Calculated properties

compound	system	functional	remark	ruthenium 3d5/2 electron binding energy below the Fermi level after calibration against a single experimental peak [eV]	ΔE_B(Ru 3d5/2) relative to the substrate line [eV]
Ru(0001) with 1 ML of H in fcc sites	surface Ru atom (bonded to 3 H and 9 Ru, and to C of the adsorbate; level with the adsorbate-free surface's top heavy atom) beside reacted C2H2 (turned into C2H3 (with H from the slab, on Ru)), θ = 0.99 nm⁻²	PBEsol ΔSCF on r²SCAN+rVV10 geometries	other products may be lower	279.89	-0.10